Q: What does r²SCAN give for an O atom (bonded to 1 In, 1 Ga and 1 Zn; 3.10 Å from the defect) at interstitial H (charge +1; as a hydroxyl; nearest metals Zn at 2.4 Å, Ga at 2.6 Å, Zn at 2.6 Å, Zn at 2.7 Å and In at 2.8 Å) in amorphous InGaZnO_x (In/Ga/Zn molar ratio 5/1/6) (remark: such values missed their lab check; a learned potential made the glass)?
A: The ¹⁷O quadrupolar coupling constant C_Q is 4.62 MHz and the electric field gradient asymmetry parameter is 0.37.

Q: What does LAK on r2SCAN geometries give for an O atom (bonded to 1 Ga and 2 Zn at 1.83 to 1.94 Å) in amorphous Ga-Zn oxide (Ga:Zn = 1:2) (defect-free, quenched sample 7) (remark: such values missed their lab check; a learned potential made the glass)?
A: The ¹⁷O quadrupolar coupling constant C_Q is 5.27 MHz.

Task: estimate the r²SCAN result for an O atom (bonded to 2 Ga and 1 Zn; 2.16 Å from the defect) at interstitial H (charge +1; as a hydroxyl; nearest metals Ga at 2.4 Å, Ga at 2.5 Å, Ga at 2.9 Å, Ga at 3.1 Å and Zn at 3.3 Å) in gallium zinc oxide (amorphous, 5 Ga per 1 Zn) (remark: such values missed their lab check; a learned potential made the glass).
Answer: ¹⁷O quadrupolar coupling constant C_Q -4.73 MHz and electric field gradient asymmetry parameter 0.50

Q: What does HSE06 on r2SCAN geometries give for an O atom (bonded to 3 Ga; 2.73 Å from the defect) at an O vacancy holding two H (charge +2; as one H on metal and a hydroxyl; the missing O was bonded to 1 In and 2 Ga; nearest metals Ga at 1.8 Å, Ga at 1.9 Å, In at 2.3 Å, Ga at 3.1 Å and Ga at 3.3 Å) in indium gallium oxide (amorphous, 1 In per 5 Ga) (remark: such values missed their lab check; a learned potential made the glass)?
A: The ¹⁷O quadrupolar coupling constant C_Q is 4.67 MHz.